- β-ruthenium tetraphosphide (space group P-1): DFT (r2SCAN) effective mass of electrons at an angle of 23° to the normal of the (100) plane 0.39 m_0, effective mass of electrons at an angle of 34° to the normal of the ab plane 0.53 m_0, electron effective mass at 20° from the b axis 0.91 m_0
- CuC₄ONH₇Cl (space group C2/m): r2SCAN+rVV10 effective mass of electrons at an angle of 9° to the normal of the ab plane 2.5 m_0, b-axis electron effective mass 3.4 m_0, conduction-band effective mass at 9° from the a axis 11 m_0
- KOsOCl₄ (space group C2/m): r2SCAN+rVV10 conduction-band effective mass at 4° from the a axis 4.1 m_0, effective mass of electrons at an angle of 4° to the normal of the ab plane 13 m_0, b-axis electron effective mass 21 m_0
- lithium silver niobium selenide LiAg₂NbSe₄ (space group P-42m): r2SCAN+rVV10 mn* parallel to the (001) plane 1.9 m_0, electron mass parallel to the c-axis 0.77 m_0
- Ba4SrAu2O8 (space group I4/mmm): DFT (r2SCAN) mn* parallel to the (001) plane 0.49 m_0, electron mass parallel to the c-axis 3.2 m_0
- RbKH₂Br₄ (space group I422): r2SCAN+rVV10 mn* parallel to the (001) plane 0.34 m_0, electron mass parallel to the c-axis 0.40 m_0
- rubidium actinium zirconium sulfide Rb₂Ac₂ZrS₆ (space group C2/m): r2SCAN+rVV10 b-axis electron effective mass 0.62 m_0, effective mass mn* for electrons 12° away from [101] 0.83 m_0, effective mass mn* for electrons 7° away from [10−1] 1.9 m_0
- magnesium titanium tantalum oxide Mg₂TiTa₂O₈ (space group C2/c): r2SCAN+U effective mass of electrons at an angle of 36° to the normal of the ab plane 2.5 m_0, effective mass mn* for electrons 21° away from [10−1] 4.2 m_0, b-axis electron effective mass 11 m_0
- InPO₄·H₂O (space group P-1): DFT (r2SCAN) effective mass mn* for electrons 27° away from [01−1] 0.43 m_0, effective mass mn* for electrons 20° away from [1−1−1] 0.48 m_0, effective mass mn* for electrons 13° away from [111] 0.51 m_0
- C₅H₉ClN₆O₂ (space group P2₁): r2SCAN+rVV10 effective mass mn* for electrons 18° away from [10−1] 2.4 m_0, conduction-band effective mass along the [101] axis 14 m_0, b-axis electron effective mass 20 m_0
- Mn(NH₃)₂F₂ (space group C2/m): r2SCAN+U+rVV10 effective mass mn* for electrons 7° away from [10−1] 0.48 m_0, effective mass of electrons at an angle of 29° to the normal of the ab plane 0.53 m_0, b-axis electron effective mass 0.56 m_0
- barium neptunium oxide Ba₃Np₂O₇ (space group I4/mmm): DFT (r2SCAN) mn* parallel to the (001) plane 1.6 m_0, electron mass parallel to the c-axis 13 m_0
- Ni₃OF₅ (space group P1): r2SCAN+U effective mass mn* for electrons 20° away from [110] 49 m_0
- C2H12O4S (space group P21/c): r2SCAN+rVV10 electron mass parallel to the c-axis 2.6 m_0, b-axis electron effective mass 2.6 m_0
- Ba₄Sb₄Se₁₁ (space group Pnnm): r2SCAN+rVV10 electron mass parallel to the c-axis 1.2 m_0, electron effective mass along [100] 1.7 m_0, b-axis electron effective mass 3.6 m_0
- Na₂Zn₃(SeO₃)₄·2H₂O (space group C2/c): r2SCAN+rVV10 conduction-band effective mass at 2° from the a axis 1.7 m_0, b-axis electron effective mass 3.9 m_0, effective mass of electrons at an angle of 2° to the normal of the ab plane 11 m_0